Relaxed structures from a DFT study of the asymmetric 48.9° grain boundary (1 -4 0)/(-10 -2 7) (Σ51) in L12 Al3Li

They can include metastable forms and reference structures, such as a clean host or a free molecule. Learned potentials proposed many of the starting structures, and made any amorphous part.

A form of the boundary (276 Al and 92 Li atoms), relaxed in r2SCAN:
368
Lattice="12.0028 0 0.0018 0 16.4963 -0.0044 1.1556 -1.2451 30.7061" pbc="T T T"
Al 6.001 0 0
Al 10.015 0.007 0.002
Al 0 8.248 0
Al 7.992 8.233 -0.001
Al 4.016 8.255 0
Al 1.993 16.481 -0.002
Li 3.982 1.935 0.475
Li 8.02 1.944 0.484
Li 12.005 1.942 0.484
Al 2.003 10.184 0.487
Al 6 10.184 0.475
Al 9.986 10.178 0.474
Al 2 3.875 0.973
Al 6 3.871 0.95
Al 10.014 3.879 0.966
Al 4.005 12.121 0.966
Al 7.995 12.122 0.962
Al 11.993 12.119 0.965
Li 12.009 5.817 1.446
Li 3.993 5.834 1.464
Li 8.011 5.822 1.456
Al 1.996 14.073 1.462
Al 6.001 14.075 1.453
Al 9.99 14.082 1.459
Al 10 7.749 1.928
Al 2.011 7.773 1.949
Al 4 16.008 1.929
Al 8.003 16.023 1.935
Al 5.996 7.767 1.953
Al 11.985 16.014 1.959
Al 5.997 1.44 2.402
Al 1.978 1.453 2.446
Li 7.973 9.69 2.435
Li 11.987 9.675 2.394
Al 10.014 1.472 2.473
Li 4.018 9.703 2.454
Al 3.98 3.38 2.909
Al 8.013 3.386 2.89
Al 12.018 3.386 2.914
Al 2.021 11.614 2.891
Al 6.005 11.621 2.912
Al 9.964 11.632 2.903
Al 5.992 5.32 3.338
Li 11.98 13.562 3.324
Al 2.009 5.341 3.395
Al 10.03 5.317 3.393
Li 4.022 13.583 3.368
Li 7.99 13.587 3.359
Al 3.947 7.302 3.935
Al 8.023 7.268 3.898
Al 12.027 7.271 3.861
Al 2.007 15.53 3.891
Al 6.001 15.526 3.894
Al 9.939 15.55 3.929
Li 3.939 0.946 4.347
Li 8.029 0.995 4.385
Li 11.991 1.01 4.45
Al 2.048 9.247 4.401
Al 5.991 9.245 4.446
Al 9.944 9.213 4.352
Al 11.999 11.125 4.732
Al 5.996 2.888 4.753
Al 2.009 2.872 4.92
Al 10.03 2.928 4.93
Al 8.009 11.115 4.895
Al 4.006 11.166 4.922
Li 12.094 4.834 5.241
Li 8.034 4.86 5.218
Al 2.031 13.11 5.219
Li 3.912 4.874 5.311
Al 6.071 13.123 5.266
Al 9.908 13.11 5.298
Al 5.976 6.765 5.602
Al 11.97 15.008 5.618
Al 10.088 6.769 5.744
Al 3.991 14.999 5.832
Al 1.988 6.843 5.937
Al 7.978 15.103 5.885
Al 5.909 0.571 6.143
Al 11.968 8.787 6.161
Al 1.951 0.369 6.487
Li 7.926 8.551 6.551
Al 4.044 2.503 6.744
Li 4.105 8.724 6.739
Al 10.064 10.688 6.746
Li 10.06 0.559 6.826
Al 8 2.588 6.799
Al 2.015 10.817 6.795
Al 6.007 10.837 6.882
Al 12.006 2.592 6.951
Al 6.003 4.362 6.979
Al 11.978 12.668 7.006
Al 1.888 4.473 7.405
Li 7.99 12.717 7.356
Al 11.088 5.222 7.69
Al 5.172 13.439 7.736
Li 2.389 13.675 8.022
Li 8.28 5.349 8.138
Al 7.469 0.223 8.179
Al 5.915 6.937 8.168
Al 12.091 15.218 8.174
Al 1.46 8.496 8.27
Li 4.499 -0.111 8.485
Al 2.298 1.997 8.645
Al 3.258 6.562 8.618
Li 10.548 8.132 8.63
Al 8.414 10.215 8.733
Li 9.387 14.852 8.662
Al 9.928 3.087 8.81
Al 3.94 11.334 8.781
Al 5.873 9.506 9.321
Li 11.831 1.234 9.426
Al 5.193 4.659 9.402
Al 7.216 2.763 9.492
Li 1.22 11.035 9.531
Al 11.205 12.932 9.474
Al 0.676 6.175 9.566
Al 6.73 14.426 9.581
Al 7.951 7.666 9.795
Al 1.961 15.934 9.876
Li 2.575 4.269 10.142
Al 8.599 12.499 10.12
Al 9.235 0.802 10.178
Al 3.285 9.049 10.193
Al 9.983 5.67 10.254
Li 3.977 13.933 10.3
Al 4.53 2.259 10.438
Al 10.551 10.512 10.533
Al 11.257 15.398 10.748
Al 11.904 3.734 10.82
Li 5.241 7.138 10.758
Al 5.916 11.965 10.755
Li 6.555 0.382 10.896
Al 0.568 8.627 10.911
Al 7.276 5.191 11.076
Al 1.271 13.478 11.156
Al 1.884 1.819 11.323
Li 7.882 10.049 11.363
Al 2.594 6.675 11.496
Al 8.599 14.914 11.529
Li 9.224 3.252 11.567
Al 3.24 11.511 11.563
Al 3.924 -0.121 11.743
Al 9.937 8.091 11.746
Al 4.582 4.702 12.023
Al 5.238 9.576 12.14
Li 10.57 12.967 12.082
Al 11.226 1.331 12.161
Al 5.92 14.427 12.244
Li 11.928 6.184 12.266
Al 6.573 2.777 12.407
Al 0.589 11.03 12.417
Al 7.269 7.613 12.561
Li 1.254 15.893 12.623
Al 1.893 4.242 12.805
Al 7.892 12.482 12.781
Al 8.558 0.839 12.909
Li 2.571 9.091 12.926
Al 9.258 5.68 13.046
Al 3.262 13.936 13.072
Li 3.899 2.285 13.231
Al 9.92 10.526 13.242
Al 4.585 7.15 13.445
Al 10.575 15.4 13.469
Al 11.236 3.749 13.56
Li 5.249 12.004 13.555
Al 5.913 0.352 13.708
Al 11.919 8.598 13.717
Li 6.599 5.207 13.884
Al 0.598 13.448 13.89
Al 1.23 1.811 14.078
Al 7.246 10.048 14.064
Al 1.91 6.66 14.235
Li 7.898 14.895 14.239
Al 8.574 3.263 14.364
Al 2.593 11.508 14.366
Al 3.253 -0.14 14.513
Li 9.249 8.096 14.512
Al 3.909 4.719 14.727
Al 9.906 12.952 14.733
Li 10.568 1.326 14.892
Al 4.582 9.571 14.883
Al 11.245 6.168 15.013
Al 5.249 14.416 15.033
Al 5.922 2.778 15.155
Li 11.935 11.014 15.172
Al 0.58 15.87 15.348
Al 6.581 7.621 15.353
Li 1.228 4.229 15.534
Al 7.24 12.465 15.55
Al 7.913 0.827 15.673
Al 1.918 9.074 15.692
Al 8.58 5.672 15.823
Li 2.595 13.917 15.813
Al 3.256 2.291 15.973
Al 9.254 10.524 15.979
Li 3.914 7.147 16.194
Al 9.909 15.383 16.193
Al 10.57 3.735 16.34
Al 4.589 11.98 16.342
Li 5.265 0.348 16.467
Al 11.252 8.583 16.47
Al 5.916 5.195 16.641
Al 11.933 13.432 16.628
Al 12.565 1.795 16.815
Li 6.564 10.036 16.822
Al 1.244 6.645 16.989
Al 7.25 14.891 16.998
Al 1.927 11.494 17.145
Al 2.588 -0.157 17.237
Li 7.914 3.239 17.151
Al 8.578 8.092 17.261
Al 3.243 4.717 17.463
Li 9.264 12.958 17.475
Al 9.901 1.306 17.634
Al 3.905 9.563 17.66
Li 10.592 6.152 17.78
Al 4.604 14.404 17.797
Al 5.271 2.761 17.924
Al 11.27 11.001 17.901
Li 11.908 -0.65 18.082
Al 5.894 7.63 18.145
Al 12.574 4.213 18.288
Al 6.59 12.466 18.299
Li 1.235 9.059 18.44
Al 7.242 0.816 18.461
Al 1.937 13.912 18.545
Li 2.593 2.276 18.624
Al 7.925 5.667 18.566
Al 8.581 10.541 18.683
Al 3.226 7.152 18.96
Al 9.239 15.364 18.963
Al 9.922 3.732 19.143
Li 3.939 11.991 19.139
Al 4.563 0.329 19.177
Al 10.569 8.568 19.21
Li 5.281 5.194 19.342
Al 11.279 13.424 19.383
Al 11.892 1.765 19.55
Al 5.887 10.052 19.63
Al 12.595 6.616 19.795
Li 6.608 14.861 19.81
Li 7.922 8.105 19.948
Al 1.259 11.509 19.885
Al 1.906 -0.156 19.958
Al 7.247 3.278 19.951
Al 2.612 4.731 20.172
Al 8.633 12.984 20.268
Li 9.186 1.31 20.406
Al 9.878 6.194 20.513
Al 3.18 9.573 20.452
Al 3.928 14.441 20.528
Al 4.564 2.744 20.585
Li 10.588 10.974 20.564
Al 11.202 -0.691 20.83
Al 5.212 7.577 20.91
Al 6.433 0.817 21.125
Al 12.487 9.068 21.139
Al 1.958 2.311 21.231
Li 11.943 4.208 21.175
Al 5.947 12.48 21.213
Al 7.97 10.584 21.304
Li 1.332 14.009 21.28
Al 7.289 5.737 21.385
Al 9.222 3.909 21.925
Al 3.235 12.156 21.896
Li 3.776 0.391 22.044
Al 4.749 5.028 21.973
Li 2.615 7.111 22.076
Al 9.905 8.681 22.087
Al 10.865 13.246 22.06
Li 8.664 15.354 22.221
Al 11.703 6.747 22.436
Al 1.072 0.025 22.532
Al 7.248 8.306 22.538
Al 5.694 15.02 22.526
Li 4.883 9.894 22.568
Li 10.774 1.568 22.684
Al 7.991 1.804 22.969
Al 2.075 10.021 23.015
Li 5.173 2.526 23.349
Al 11.275 10.769 23.301
Al 1.185 2.575 23.699
Al 7.16 10.881 23.727
Al 7.156 4.406 23.824
Al 1.157 12.651 23.755
Al 11.148 4.426 23.911
Al 5.163 12.655 23.907
Li 3.103 14.684 23.879
Al 3.099 4.555 23.96
Li 9.058 6.519 23.967
Al 9.119 12.74 23.962
Li 5.236 6.692 24.155
Al 11.211 14.874 24.219
Al 1.195 6.456 24.545
Al 7.254 14.672 24.563
Al 5.185 0.14 24.821
Al 11.175 8.4 24.769
Al 9.172 0.244 24.874
Al 3.075 8.474 24.961
Al 1.193 0.235 25.088
Al 7.187 8.478 25.103
Al 3.255 2.133 25.408
Al 7.092 2.12 25.439
Li 9.251 10.369 25.394
Al 11.131 2.133 25.487
Li 1.069 10.409 25.465
Li 5.129 10.383 25.487
Al 5.154 4.128 25.81
Al 9.157 4.077 25.784
Al 3.133 12.315 25.776
Al 11.154 12.371 25.786
Al 1.164 4.118 25.974
Al 7.167 12.355 25.953
Al 7.172 5.998 26.26
Al 11.115 5.996 26.304
Li 1.172 14.233 26.256
Li 5.134 14.248 26.321
Al 3.219 6.03 26.353
Li 9.224 14.297 26.358
Al 3.224 -0.307 26.777
Al 7.162 -0.283 26.811
Al 11.156 -0.287 26.814
Al 9.216 7.941 26.771
Al 1.136 7.972 26.845
Al 5.139 7.975 26.807
Li 5.173 1.656 27.347
Li 9.141 1.66 27.337
Al 3.133 9.926 27.313
Al 11.153 9.902 27.31
Li 1.183 1.68 27.382
Al 7.171 9.923 27.367
Al 3.198 3.611 27.803
Al 7.158 3.622 27.794
Al 11.142 3.629 27.815
Al 1.145 11.857 27.791
Al 5.15 11.857 27.816
Al 9.183 11.863 27.797
Al 3.149 13.771 28.233
Li 9.145 5.539 28.251
Li 1.175 5.568 28.312
Li 5.19 5.553 28.271
Al 7.166 13.803 28.304
Al 11.185 13.79 28.259
Al 1.178 -0.771 28.747
Al 5.16 -0.78 28.771
Al 9.163 -0.765 28.777
Al 3.163 7.494 28.777
Al 7.167 7.476 28.752
Al 11.152 7.47 28.756
Al 3.173 1.161 29.246
Al 11.167 1.17 29.244
Li 5.152 9.421 29.249
Li 9.17 9.409 29.242
Al 7.162 1.168 29.253
Li 1.154 9.426 29.26
Al 1.17 3.124 29.741
Al 5.168 3.121 29.743
Al 9.158 3.122 29.739
Al 3.149 11.364 29.74
Al 11.163 11.368 29.732
Al 7.163 11.372 29.755
Al 3.177 5.065 30.232
Al 7.163 5.059 30.23
Al 11.16 5.059 30.219
Li 1.158 13.301 30.221
Li 5.143 13.299 30.222
Li 9.181 13.308 30.231

A form of the boundary (288 Al and 96 Li atoms), relaxed in r2SCAN:
384
Lattice="12.0028 0 -0.0046 0 16.4963 -0.0019 2.368 -4.1472 31.9364" pbc="T T T"
Li 0 0 0
Li 8.009 0.005 0.012
Al 6.001 8.248 0
Al 2 8.252 0.01
Al 1.994 1.941 0.492
Al 6.001 1.94 0.476
Al 10.004 1.948 0.506
Al 4.012 10.189 0.484
Al 8.012 10.18 0.49
Al 11.997 10.184 0.475
Li 3.99 3.886 0.96
Li 8.006 3.886 0.968
Li 11.996 3.885 0.985
Al 2.002 12.126 0.961
Al 6.01 12.12 0.973
Al 10.004 12.13 0.964
Al 5.996 5.815 1.436
Al 4.007 14.058 1.44
Al 12.005 14.059 1.435
Al 1.994 5.823 1.453
Al 10.008 5.817 1.453
Al 7.998 14.067 1.454
Li 3.997 7.773 1.939
Li 8.011 7.768 1.934
Li 12.001 7.766 1.935
Al 1.998 16.002 1.925
Al 6.004 16.011 1.935
Al 9.996 16.023 1.944
Al 4.002 1.455 2.403
Al 8.007 1.467 2.433
Al 11.991 1.46 2.446
Al 2.013 9.707 2.417
Al 5.999 9.71 2.446
Al 10.006 9.706 2.443
Al 1.979 3.41 2.92
Al 5.998 3.379 2.885
Al 10.007 3.406 2.95
Li 4.013 11.649 2.942
Li 8.004 11.634 2.935
Li 11.991 11.623 2.889
Al 3.975 5.328 3.388
Al 8.003 5.325 3.37
Al 12.01 5.324 3.393
Al 6.019 13.548 3.405
Al 2.016 13.556 3.366
Al 9.971 13.595 3.402
Al 5.989 7.261 3.824
Li 4.027 15.515 3.827
Li 7.997 15.535 3.847
Li 11.993 15.498 3.798
Al 2.005 7.278 3.869
Al 10.021 7.264 3.857
Al 2.034 0.99 4.326
Al 12.038 9.206 4.335
Al 6.002 0.974 4.372
Al 3.946 9.244 4.413
Al 8.025 9.211 4.371
Al 9.932 0.992 4.456
Li 3.945 2.903 4.812
Li 8.026 2.942 4.874
Li 11.973 2.966 4.915
Al 2.046 11.188 4.862
Al 6.001 11.195 4.936
Al 9.969 11.165 4.892
Al 5.98 4.836 5.234
Al 11.977 13.092 5.228
Al 2 4.804 5.404
Al 10.015 4.849 5.403
Al 3.999 13.105 5.409
Al 8.023 13.064 5.419
Li 8.04 6.796 5.697
Li 12.073 6.756 5.709
Al 2.059 15.066 5.666
Al 6.048 15.058 5.714
Li 3.886 6.827 5.811
Al 9.901 15.057 5.831
Al 12.021 0.53 6.046
Al 5.988 8.712 6.077
Al 10.089 8.704 6.193
Al 4.002 0.45 6.304
Al 7.971 0.566 6.418
Al 1.95 8.789 6.405
Al 5.901 2.523 6.622
Li 11.995 10.721 6.555
Al 1.989 2.315 6.931
Li 7.987 10.476 6.995
Al 4.029 4.439 7.245
Li 4.061 10.66 7.194
Al 1.923 12.744 7.239
Al 10.004 2.512 7.302
Al 7.99 4.53 7.265
Al 11.97 4.471 7.419
Al 6.001 12.751 7.383
Al 12.036 14.752 7.426
Al 5.99 6.303 7.464
Li 10.258 12.723 7.525
Al 7.92 14.689 7.823
Al 1.835 6.408 7.88
Al 11.043 7.126 8.138
Al 5.132 15.33 8.196
Li 2.347 -0.751 8.464
Al 11.945 0.846 8.588
Li 8.256 7.337 8.577
Al 5.855 8.873 8.634
Al 7.466 2.228 8.666
Al 1.383 10.438 8.716
Li 4.424 1.833 8.942
Li 9.317 0.332 9.109
Al 2.231 3.932 9.107
Al 3.193 8.51 9.089
Li 10.45 9.994 9.161
Al 8.225 12.17 9.16
Al 3.839 13.263 9.207
Al 9.854 5.031 9.288
Al 5.758 11.425 9.811
Li 11.753 3.215 9.919
Al 5.105 6.598 9.859
Al 11.171 14.922 9.874
Al 6.684 -0.112 10.004
Al 7.147 4.728 9.965
Al 12.611 8.112 10.019
Li 1.128 12.985 9.95
Al 1.871 1.388 10.343
Al 7.852 9.592 10.29
Al 8.55 14.466 10.525
Li 2.507 6.204 10.61
Al 3.181 10.975 10.637
Al 9.188 2.762 10.693
Al 9.911 7.599 10.723
Li 3.914 -0.608 10.751
Al 4.465 4.196 10.904
Al 10.454 12.463 10.896
Al 11.196 0.851 11.209
Li 5.147 9.064 11.222
Al 5.863 13.919 11.178
Al 11.839 5.675 11.28
Li 6.489 2.325 11.366
Al 12.484 10.572 11.357
Al 7.195 7.131 11.542
Al 1.207 -1.073 11.599
Al 1.82 3.755 11.789
Li 7.802 12.006 11.817
Al 8.532 0.366 11.979
Li 9.157 5.206 12.046
Al 2.521 8.608 11.957
Al 3.168 13.456 11.989
Al 3.853 1.826 12.223
Al 9.856 10.055 12.186
Li 10.499 -1.582 12.503
Al 4.513 6.638 12.49
Al 11.169 3.276 12.638
Al 5.159 11.524 12.575
Al 5.85 -0.117 12.699
Li 11.851 8.13 12.715
Al 12.506 12.983 12.844
Al 6.499 4.721 12.872
Al 7.189 9.557 13.025
Li 1.191 1.338 13.092
Al 7.823 14.433 13.233
Al 1.828 6.183 13.265
Al 8.491 2.787 13.38
Li 2.497 11.043 13.358
Al 3.186 -0.611 13.531
Al 9.183 7.635 13.501
Li 3.828 4.227 13.709
Al 9.843 12.483 13.68
Al 10.513 0.845 13.923
Al 4.517 9.084 13.897
Al 11.173 5.699 14.009
Li 5.173 13.948 13.976
Al 5.837 2.3 14.181
Al 11.834 10.554 14.151
Al 12.521 -1.105 14.35
Li 6.531 7.147 14.354
Al 1.171 3.746 14.549
Al 7.176 11.996 14.512
Li 7.834 0.356 14.688
Al 1.84 8.61 14.67
Al 8.502 5.212 14.819
Al 2.511 13.462 14.801
Al 3.177 1.803 15.004
Li 9.172 10.057 14.974
Al 9.841 -1.595 15.194
Al 3.847 6.652 15.195
Li 10.508 3.267 15.342
Al 4.514 11.519 15.302
Al 5.175 -0.129 15.476
Al 11.17 8.125 15.457
Al 5.847 4.714 15.642
Li 11.849 12.966 15.635
Al 12.52 1.311 15.831
Al 6.517 9.566 15.807
Al 7.179 -2.075 15.968
Li 13.181 6.173 15.964
Al 7.842 2.78 16.13
Al 1.838 11.034 16.106
Li 2.51 -0.621 16.301
Al 8.512 7.631 16.295
Al 3.189 4.221 16.48
Al 9.184 12.474 16.461
Al 9.844 0.827 16.635
Li 3.851 9.079 16.595
Al 10.512 5.694 16.742
Al 4.518 13.94 16.742
Al 11.181 10.542 16.932
Li 5.187 2.289 16.963
Al 11.847 -1.117 17.135
Al 5.857 7.134 17.118
Li 6.525 11.99 17.249
Al 12.519 3.736 17.267
Al 7.182 0.35 17.425
Al 13.188 8.599 17.387
Li 7.828 5.199 17.583
Al 1.837 13.45 17.587
Al 2.525 1.792 17.785
Al 8.521 10.045 17.756
Al 3.186 6.647 17.928
Li 9.186 -1.602 17.961
Al 9.842 3.261 18.04
Al 3.846 11.5 18.014
Li 10.53 8.119 18.228
Al 4.516 -0.138 18.256
Al 5.175 4.711 18.436
Al 11.172 12.957 18.406
Li 11.861 1.302 18.579
Al 5.867 9.558 18.557
Al 6.535 -2.088 18.704
Al 12.531 6.162 18.672
Li 13.168 11.008 18.845
Al 7.169 2.789 18.912
Al 1.853 -0.637 19.092
Al 7.86 7.624 19.065
Li 2.508 4.216 19.221
Al 8.509 12.463 19.238
Al 3.189 9.069 19.299
Al 9.199 0.821 19.362
Al 9.846 5.708 19.447
Li 3.859 13.928 19.434
Al 10.506 10.519 19.714
Al 4.502 2.291 19.751
Al 11.191 -1.111 19.948
Li 5.201 7.139 19.891
Al 11.837 3.737 19.98
Al 5.827 11.98 19.957
Li 6.557 0.339 20.12
Al 12.539 8.591 20.148
Al 13.152 13.418 20.338
Al 7.164 5.214 20.395
Al 1.875 1.773 20.58
Li 7.869 10.021 20.57
Li 9.212 3.282 20.715
Al 2.52 6.67 20.657
Al 3.162 11.494 20.727
Al 8.496 -1.573 20.759
Al 3.905 -0.118 21.041
Al 9.894 8.15 21.032
Al 4.448 4.746 21.213
Al 5.171 9.583 21.244
Li 10.445 12.954 21.186
Al 11.178 1.371 21.3
Li 11.851 6.142 21.327
Al 5.809 -2.121 21.412
Al 6.507 2.754 21.647
Al 12.488 10.958 21.594
Al 1.748 4.233 21.917
Al 7.674 12.457 21.933
Li 13.23 -0.64 21.986
Al 7.211 7.618 21.972
Li 2.606 9.131 22.018
Al 3.187 -2.576 22.063
Al 8.601 0.92 22.126
Al 9.254 5.747 22.078
Al 4.504 7.315 22.649
Al 10.52 -0.918 22.73
Al 6.134 0.176 22.777
Li 3.909 2.351 22.775
Al 11.166 3.836 22.848
Al 12.128 8.413 22.83
Li 5.041 12.013 22.828
Li 9.934 10.512 22.995
Al 12.976 1.908 23.221
Al 8.504 3.473 23.303
Al 6.893 10.117 23.271
Al 2.414 11.5 23.349
Li 6.103 5.008 23.36
Li 12.011 13.097 23.473
Al 9.226 -2.985 23.741
Al 3.316 5.22 23.799
Al 6.439 -2.344 24.114
Al 12.523 5.937 24.057
Li 4.101 -0.377 24.412
Al 2.323 -2.407 24.511
Al 8.368 6.043 24.473
Al 2.388 7.875 24.518
Al 8.357 -0.406 24.554
Al 4.355 9.833 24.635
Al 12.436 -0.399 24.698
Li 10.298 1.686 24.743
Al 6.368 7.815 24.672
Al 10.33 7.907 24.692
Li 6.372 1.869 24.942
Al 12.37 10.031 25.006
Al 8.458 9.823 25.315
Li 2.363 1.625 25.381
Al 12.408 3.557 25.532
Al 6.388 11.78 25.519
Al 10.357 11.896 25.632
Al 4.269 3.642 25.743
Al 8.371 3.634 25.86
Al 2.338 11.815 25.89
Al 4.457 -2.712 26.106
Li 10.472 5.519 26.125
Al 8.311 -2.712 26.223
Li 6.318 5.55 26.24
Li 2.286 5.589 26.228
Al 12.3 -2.721 26.271
Al 10.36 -0.76 26.527
Al 6.336 -0.718 26.517
Al 4.344 7.496 26.534
Al 12.358 7.542 26.533
Al 2.382 -0.747 26.709
Al 8.378 7.509 26.703
Al 4.39 1.181 27.045
Al 8.358 1.151 27.001
Li 2.385 9.38 27.022
Al 12.313 1.157 27.074
Li 6.332 9.404 27.063
Li 10.414 9.442 27.125
Al 10.413 3.102 27.523
Al 4.427 11.354 27.481
Al 2.321 3.139 27.602
Al 6.334 3.135 27.566
Al 8.357 11.371 27.564
Al 12.325 11.356 27.611
Li 2.366 -3.152 28.139
Li 6.362 -3.19 28.09
Li 10.331 -3.169 28.11
Al 4.338 5.081 28.08
Al 8.37 5.085 28.113
Al 12.353 5.067 28.068
Al 4.388 -1.249 28.535
Al 8.339 -1.203 28.531
Al 2.349 7.022 28.544
Al 10.383 7.018 28.549
Al 12.343 -1.21 28.571
Al 6.355 7.021 28.567
Li 2.368 0.723 29.047
Li 6.355 0.712 29.002
Li 10.345 0.696 28.995
Al 4.352 8.94 28.987
Al 12.38 8.935 29.017
Al 8.36 8.966 29.052
Al 4.353 2.639 29.494
Al 8.36 2.636 29.49
Al 12.346 2.638 29.519
Al 2.368 10.885 29.49
Al 6.352 10.878 29.504
Al 10.356 10.891 29.533
Al 4.363 -3.678 29.992
Al 8.354 -3.666 30.002
Al 12.36 -3.657 30.012
Li 2.358 4.579 30.002
Li 6.348 4.578 30.003
Li 10.361 4.573 29.998
Al 2.354 -1.713 30.502
Al 6.361 -1.722 30.483
Al 10.352 -1.712 30.496
Al 4.351 6.529 30.483
Al 8.363 6.531 30.501
Al 12.365 6.522 30.484
Al 4.355 0.216 30.972
Al 8.348 0.226 30.964
Al 12.356 0.219 30.976
Li 2.362 8.461 30.952
Li 6.352 8.46 30.968
Li 10.369 8.46 30.977
Al 6.347 2.166 31.447
Al 4.355 10.397 31.431
Al 12.365 10.405 31.445
Al 2.362 2.162 31.462
Al 10.347 2.156 31.453
Al 8.357 10.406 31.46
Al 12.359 4.094 31.927
Li 6.349 12.34 31.925
